BEEF-vdW run on CaMgSb [I4/mmm] finished: volume = 27 Å³/atom
r2SCAN+D3(BJ) run on NbW3S4Te4 [Pm] finished: formation energy = -0.6 eV/atom
PBEsol run on HgGa2O2Se2 [P1] finished: lowest optical phonon at the zone centre (negative if imaginary) = 52.79 cm⁻¹
HSE06 run on Co₄Ga [I4/m], biaxially strained by -3.6% in the (001) plane finished: density of states within about 0.2 eV of the Fermi level = 0.294 states/eV per atom, spin polarisation near the Fermi level = -25.61 %, largest spin moment on one atom = 1.794 μB
PBEsol run on Cu3Au-type CrPt₃ finished: bulk modulus = 265 GPa
SCAN run on Y₂P [P4/nmm] finished: density of states within about 0.2 eV of the Fermi level = 0.644 states/eV per atom
PBEsol run on K₂InBiI₆ [R3] finished: volume = 45 Å³/atom
r2SCAN run on Sr₂Bi₂O₇ [C2/m] finished: formation energy = -1.7 eV/atom
PBEsol+DMFT run on TaIrCo₄ [F-43m], biaxially strained by -1.5% in the (001) plane finished: largest lasting moment of a d shell in the paramagnet = 0.510 μB, largest instantaneous moment of a d shell = 1.510 μB, mass enhancement of the quasiparticles = 1.681
HSE06 run on low-temperature monoclinic barium bismuth oxide [P2₁/c], +3% equibiaxial strain in (001), other strain components zero finished: computed smallest direct gap = 1.634 eV
vdW-DF run on orthorhombic lanthanum copper oxide, +3% uniaxial strain parallel to [010] finished: density of states within about 0.4 eV of the Fermi level = 0.139 states/eV per atom
DD-PBE0 run on Cd₄SSe₃ [Pmm2] finished: computed band gap = 1.6 eV
r2SCAN run on Sc₂PdSb₃ [P-4m2] finished: computed band gap = 0.0 eV
LDA run on ReFe₂Al [F-43m] finished: formation energy = 0.0 eV/atom
MACE-MPA-0 (machine-learned potential) run on Co₄CuPt₃ [Cm] finished: lowest optical phonon at the zone centre (negative if imaginary) = 51.74 cm⁻¹
HSE06 run on MnFe2SiGe [P2/m] finished: density of states within about 0.4 eV of the Fermi level = 0.350 states/eV per atom, spin polarisation near the Fermi level = -26.69 %, largest spin moment on one atom = 3.933 μB